First-principles data

Within DFT (r2SCAN), orthorhombic AlCa6Mg5 in Immm (remark: metallic, and in good metals electrons carry most of the heat) is found to have a B/G of 1.62, a longitudinal wave speed c_L of 5.39 km s⁻¹, a shear-wave speed c_s of 3.14 km s⁻¹, a Debye-averaged speed of sound of 3.48 km s⁻¹, a Debye temperature θ_D of 333 K and a theoretical minimum κ_L of 0.67 W/mK.
Ag2HgGeTe3S in Cm was studied in r²SCAN+rVV10, where its electric field gradient (EFG) V_zz at sulfur nuclei equals 12.8 ×10²¹ V/m², its EFG asymmetry parameter η at the S site equals 0.01, its S quadrupolar coupling magnitude equals 21.5 MHz and its position of the highest-frequency peak in the sulfur NQR spectrum equals 10.7 MHz.
Within DFT (r2SCAN), MgBe2As2 in P-3m1 is found to have an electron effective mass in the ab plane of 0.37 m_e and an electron effective mass m_e* along the c direction of 0.24 m_e.
RhGeSb in P21/c was studied in DFT (r2SCAN), where its electric field gradient (EFG) V_zz at rhodium nuclei equals -1.60 ×10²¹ V/m², its EFG asymmetry parameter η at the Rh site equals 0.84, its electric field gradient (EFG) V_zz at germanium nuclei equals -15.0 ×10²¹ V/m², its EFG asymmetry parameter η at the Ge site equals 0.19, its Ge quadrupolar coupling magnitude equals 71.3 MHz and its position of the highest-frequency peak in the germanium NQR spectrum equals 11.8 MHz.